DFT results

At the OFR2 level, SnAg2Au in P4/mmm shows a N(E) within ~0.4 eV of E_F of 0.312 states/eV per atom.